Simulation summary

1. NiGa2TeO6 (C2/c): r²SCAN+U sizes of spin moments (with spin-orbit coupling, Ni) 1.70 μB
2. Rb3LiU3S8 (R-3m): r²SCAN+rVV10 sizes of spin moments (with spin-orbit coupling, U) 1.78 μB, net spin moment (with spin-orbit coupling) 5.67 μB per formula unit
3. AuTiS2 (P63/mmc): r²SCAN sizes of spin moments (with spin-orbit coupling, Ti) 0.66 μB
4. V4WFe5 (P4/mmm): r²SCAN sizes of spin moments (with spin-orbit coupling, Fe) 2.44 μB, net spin moment (with spin-orbit coupling) 5.50 μB per formula unit
5. BaMgMnTe3 (Cmcm): r²SCAN+rVV10 sizes of spin moments (with spin-orbit coupling, Mn) 4.24 μB
6. CsNpBr6 (R-3m): r²SCAN+rVV10 sizes of spin moments (with spin-orbit coupling, Np) 2.18 μB
7. Hf2MnFe3 (R-3m): r²SCAN sizes of spin moments (with spin-orbit coupling, Hf) 0.63 μB, sizes of spin moments (with spin-orbit coupling, Mn) 2.73 μB, sizes of spin moments (with spin-orbit coupling, Fe) 2.37 μB, net spin moment (with spin-orbit coupling) 7.24 μB per formula unit
8. Li3PaZr2Se6 (C2/m): r²SCAN sizes of spin moments (with spin-orbit coupling, Pa) 0.81 μB, sizes of spin moments (with spin-orbit coupling, Zr) 0.52 μB
9. Ba3Pt2O9 (R-3c): r²SCAN sizes of spin moments (with spin-orbit coupling, Pt) 0.41 μB, net spin moment (with spin-orbit coupling) 3.66 μB per formula unit
10. Tl3PaPu2Te6 (C2/m): r²SCAN+rVV10 sizes of spin moments (with spin-orbit coupling, Pa) 1.07 μB, sizes of spin moments (with spin-orbit coupling, Pu) 5.02 μB
11. NiPt2 (C2/m): r²SCAN sizes of spin moments (with spin-orbit coupling, Ni) 1.06 μB
12. HgCrTeO6 (C2/c): r²SCAN sizes of spin moments (with spin-orbit coupling, Cr) 1.65 μB